Q: What does r2SCAN meta-GGA give for an O atom (bonded to 1 Ga and 2 Zn; 2.51 Å from the defect) at an O vacancy (charge +2; the missing O was bonded to 1 In, 1 Ga and 1 Zn; nearest metals Ga at 1.8 Å, Zn at 1.8 Å, In at 2.2 Å, Zn at 2.8 Å and Zn at 3.3 Å) in amorphous InGaZnO4 of low density (5.53 g/cm³) (remark: not checked against measurements; a learned potential made the glass; without the cell's charged background, about 0.2 eV higher per unit of positive charge; with the core hole its sign may differ)?
A: The initial-state O 1s core-level shift (CLS) from the mean O binding energy in the defect-free film is -0.32 eV and the initial-state O 1s core-level shift (CLS) from the same atom's binding energy in the pristine structure is 0.07 eV.

Task: estimate the r2SCAN meta-GGA result for an O atom (bonded to 2 In and 1 Zn; 3.66 Å from the defect) at an O vacancy holding one H (charge +1; as H on metal; the missing O was bonded to 1 In and 3 Zn; nearest metals Zn at 2.0 Å, Zn at 2.1 Å, Zn at 2.4 Å, In at 2.5 Å and In at 3.0 Å) in amorphous In-Ga-Zn-O (In:Ga:Zn = 3:1:1) (remark: not checked against measurements; a learned potential made the glass; without the cell's charged background, about 0.2 eV higher per unit of positive charge; with the core hole its sign may differ).
Answer: initial-state O 1s core-level shift (CLS) from the mean O binding energy in the defect-free film -0.29 eV and initial-state O 1s core-level shift (CLS) from the same atom's binding energy in the pristine structure 0.01 eV

Q: What does r2SCAN meta-GGA give for an O atom (bonded to 3 In; 2.76 Å from the defect) at an O vacancy (charge +2; the missing O was bonded to 3 In and 1 Zn; nearest metals In at 2.5 Å, In at 2.5 Å, In at 2.6 Å, Zn at 2.7 Å and In at 3.3 Å) in amorphous In-Ga-Zn-O (In:Ga:Zn = 10:1:1) (remark: not checked against measurements; a learned potential made the glass; without the cell's charged background, about 0.2 eV higher per unit of positive charge; with the core hole its sign may differ)?
A: The initial-state O 1s core-level shift (CLS) from the mean O binding energy in the defect-free film is -0.09 eV and the initial-state O 1s core-level shift (CLS) from the same atom's binding energy in the pristine structure is 0.31 eV.

Task: estimate the r2SCAN meta-GGA result for an O atom (bonded to 2 In and 1 Ga; 2.73 Å from the defect) at interstitial H (charge +1; as a hydroxyl; nearest metals Ga at 2.4 Å, In at 2.5 Å, Zn at 2.6 Å, In at 2.6 Å and Zn at 3.0 Å) in amorphous In-Ga-Zn-O (In:Ga:Zn = 2:1:1) (remark: not checked against measurements; a learned potential made the glass; without the cell's charged background, about 0.2 eV higher per unit of positive charge; with the core hole its sign may differ).
Answer: initial-state O 1s core-level shift (CLS) from the mean O binding energy in the defect-free film -0.22 eV and initial-state O 1s core-level shift (CLS) from the same atom's binding energy in the pristine structure -0.05 eV